Q: What does rev-vdW-DF2 give for MoSeS (space group P-3m1) (+0.8% biaxial strain in the (0001) plane)?
A: The me* is 0.62 m0.

Task: estimate the r2SCAN+rVV10 result for lutetium oxide chloride (LuOCl) (space group P4/nmm, No. 129).
Answer: me* 0.85 m0

Q: What does rSCAN give for Ga2Al3Sb5 (space group Imm2) (-0.75% biaxial strain in the (100) plane)?
A: The me* is 0.17 m0.

Q: What does PBE give for LaYO3 (space group P3m1)?
A: The me* is 1.02 m0.

Task: estimate the PBE+D3(BJ) result for lanthanum oxide iodide (LaOI) (space group P4/nmm, No. 129).
Answer: me* 0.78 m0

Q: What does PBE give for Mg3Be3Zn2S8 (space group C2/m, No. 12) (at 4 GPa)?
A: The me* is 0.40 m0.

Task: estimate the PBEsol result for BaSrTi2O6 (space group P4/mmm) (-2.4% uniaxial strain along [100]).
Answer: me* 0.54 m0

Q: What does r2SCAN+D3(BJ) give for a 2D form of Sb2SSeI2?
A: The me* is 0.54 m0.

Q: What does LDA give for LiAlTi2O6 (space group Pmm2, No. 25) (at 9 GPa) (remark: doubtful)?
A: The me* is 3.56 m0.

Q: What does PBE+D3(BJ) give for K6Cl5I (space group Cmmm, No. 65)?
A: The me* is 0.42 m0.

Q: What does PBE give for Cd2InAl3O8 (space group Cm, No. 8) (+1.5% biaxial strain in the (001) plane)?
A: The me* is 0.26 m0.

Q: What does r2SCAN give for yttrium monoaluminate (YAlO3) (space group R32, No. 155) (+2.4% uniaxial strain along [1-100], other dimensions held)?
A: The me* is 0.52 m0.

Q: What does PBE+D3(BJ) give for Hf2Zr2S3Se5 (space group P3m1) (+2% biaxial strain in the (0001) plane)?
A: The me* is 0.51 m0.

Task: estimate the rev-vdW-DF2 result for CrPS4 (space group C2/m) (-0.75% biaxial strain in the (001) plane).
Answer: me* 1.10 m0

Q: What does rev-vdW-DF2 give for PbSnBr4 (space group R-3m, No. 166)?
A: The me* is 0.42 m0.

Task: estimate the PBEsol result for a sheet of PbSe (+2.4% biaxial strain in its plane).
Answer: me* 0.12 m0

Task: estimate the LDA result for InScNP (space group P3m1).
Answer: me* 0.74 m0

Q: What does PBE give for Sc3InN4 (space group C2/m, No. 12) (+1.6% biaxial strain in the (100) plane)?
A: The me* is 0.47 m0.

Task: estimate the mBJ result for YPb2TaO6 (space group Pmm2, No. 25).
Answer: me* 0.46 m0

Q: What does PBEsol give for GaAl2As3 (space group P3m1, No. 156) (+1.6% uniaxial strain along [1-100])?
A: The me* is 0.07 m0.

Task: estimate the PBE result for In3Ga2AlP6 (space group Cm, No. 8).
Answer: me* 0.10 m0

Task: estimate the r2SCAN result for Al4PSb3 (space group Pmm2, No. 25) (+2% biaxial strain in the (001) plane, other dimensions held).
Answer: me* 0.23 m0

Task: estimate the PBEsol result for NbVO5 (space group Cm).
Answer: me* 1.28 m0

Q: What does PBEsol give for Hf2SnO6 (space group P-3m1, No. 164) (on the lattice of Hf2TiO6)?
A: The me* is 0.98 m0.

Q: What does revPBE give for SiGe (space group R-3m, No. 166) (+1% uniaxial strain along [0001])?
A: The me* is 0.20 m0.

Task: estimate the PBEsol result for GaAl3N4 (space group P-43m, No. 215).
Answer: me* 0.44 m0

Task: estimate the PBE+D3(BJ) result for ZnHgI4 (space group P-4m2, No. 115).
Answer: me* 0.23 m0

Task: estimate the SCAN result for anhydrous magnesium chloride (MgCl2) (space group P42/mnm, No. 136) (+1% biaxial strain in the (001) plane).
Answer: me* 0.39 m0

Task: estimate the PBEsol result for HfSi6C7 (space group R3m, No. 160).
Answer: me* 1.02 m0

Task: estimate the PBEsol result for Pb4Zr2Sb2O13 (space group Imm2, No. 44) (at 9 GPa).
Answer: me* 0.33 m0

Task: estimate the optB88-vdW result for Mo2STe3 (space group Imm2) (+1% biaxial strain in the (010) plane) (remark: doubtful: the gap is so narrow that the bands may be inverted).
Answer: me* 0.66 m0

Q: What does PBEsol give for CdZnTe2 (space group P3m1, No. 156) (-0.8% biaxial strain in the (0001) plane)?
A: The me* is 0.07 m0.